Q: What does r2SCAN with HSE06 band edges give for a Bi vacancy (V(Bi)) in SrBiO₃ (P2₁/c, #14) (2d site at (0.5, 0, 0.5), in equilibrium with the decomposition phases) (remark: further charges may be stable)?
A: The formation energy with Fermi level at valence band top (charge +3) is 0.32 eV, the formation energy with Fermi level at valence band top (charge +1) is 1.35 eV, the formation energy with Fermi level at valence band top (charge -1) is 3.36 eV and the formation energy with Fermi level at valence band top (charge -3) is 3.88 eV.

Q: What does r2SCAN with HSE06 band edges give for H at an interstitial site (Hᵢ) in chalcopyrite BeGeN₂ (at the chemical potential limit most favorable to the defect) (remark: further charges may be stable)?
A: The formation energy with Fermi level at valence band top (charge +1) is -0.21 eV and the formation energy with Fermi level at valence band top (charge -1) is 6.39 eV.

Task: estimate the r2SCAN+rVV10 with HSE06 band edges result for a N atom occupying a Te lattice site (N(Te)) in Ag₂HgSnTe₃S (Cm, #8) (Wyckoff site 4b, x = 0.12, y = 0.24, z = 0.73, growth conditions minimizing the defect formation energy).
Answer: formation energy with Fermi level at valence band top (charge +1) 4.27 eV, formation energy with Fermi level at valence band top (charge 0) 3.94 eV and formation energy with Fermi level at valence band top (charge -1) 3.97 eV

Task: estimate the r2SCAN with HSE06 band edges result for a Be atom occupying a B lattice site (Be(B)) in YBS₃O₁₂ (C2/c, #15) (at the chemical potential limit most favorable to the defect) (remark: further charges may be stable).
Answer: formation energy with Fermi level at valence band top (charge 0) 1.05 eV and formation energy with Fermi level at valence band top (charge -1) 2.96 eV

Task: estimate the r2SCAN with HSE06 band edges result for a Li atom occupying a Ca lattice site (Li(Ca)) in petedunnite (CaZnSi₂O₆) (C2/c, #15) (at the chemical potential limit most favorable to the defect) (remark: further charges may be stable).
Answer: formation energy with Fermi level at valence band top (charge 0) 1.73 eV and formation energy with Fermi level at valence band top (charge -1) 3.01 eV

Q: What does r2SCAN with HSE06 band edges give for an O vacancy (V(O)) in GeSiO₄ (P3₁21, #152) (Wyckoff 6c, x = 0.11, y = 0.7, z = 0.28, in the chemical potential limit that most favors the defect) (remark: further charges may be stable)?
A: The formation energy with Fermi level at valence band top (charge +2) is -3.48 eV, the formation energy with Fermi level at valence band top (charge +1) is -0.88 eV and the formation energy with Fermi level at valence band top (charge 0) is 1.55 eV.

Task: estimate the r2SCAN with HSE06 band edges result for the Ag self-interstitial (Agᵢ) in silver indium sulfide (R3̄m, #166) (at the chemical potential limit most favorable to the defect).
Answer: formation energy with Fermi level at valence band top (charge +1) -0.13 eV and formation energy with Fermi level at valence band top (charge 0) 0.77 eV

Q: What does r2SCAN with HSE06 band edges give for a Si vacancy (V(Si)) in tribarium silicate (I4/mcm, #140) (at the chemical potential limit most favorable to the defect) (remark: further charges may be stable)?
A: The formation energy with Fermi level at valence band top (charge +2) is 1.64 eV, the formation energy with Fermi level at valence band top (charge +1) is 2.21 eV, the formation energy with Fermi level at valence band top (charge 0) is 3.51 eV, the formation energy with Fermi level at valence band top (charge -1) is 5.02 eV, the formation energy with Fermi level at valence band top (charge -2) is 6.52 eV and the formation energy with Fermi level at valence band top (charge -3) is 8.16 eV.

Q: What does r2SCAN+rVV10 with HSE06 band edges give for a Pm atom occupying a Pd lattice site (Pm(Pd)) in BaPdS₂ (Cmcm, #63) (at the chemical potential limit most favorable to the defect) (remark: further charges may be stable)?
A: The formation energy with Fermi level at valence band top (charge +1) is 1.20 eV.

Task: estimate the r2SCAN with HSE06 band edges result for Pm on Na's site in NaW2O5(AsO4) (P212121) (in the growth that favours it most) (remark: further charges may be stable).
Answer: formation energy with Fermi level at valence band top (charge +2) -4.35 eV

Q: What does r2SCAN with HSE06 band edges give for a Nd-on-Ga antisite defect (Nd(Ga)) in neodymium gallium borate (R32, #155) (at the chemical potential limit most favorable to the defect)?
A: The formation energy with Fermi level at valence band top (charge +1) is 1.20 eV, the formation energy with Fermi level at valence band top (charge 0) is 2.32 eV, the formation energy with Fermi level at valence band top (charge -1) is 8.12 eV and the formation energy with Fermi level at valence band top (charge -2) is 14.07 eV.

Task: estimate the r2SCAN with HSE06 band edges result for a N atom occupying an O lattice site (N(O)) in bismuth orthoborate (P2₁/c, #14) (Wyckoff position 4e (0.26, 0.02, 0.36), at the chemical potential limit most favorable to the defect).
Answer: formation energy with Fermi level at valence band top (charge +1) 3.12 eV, formation energy with Fermi level at valence band top (charge 0) 3.42 eV and formation energy with Fermi level at valence band top (charge -1) 4.52 eV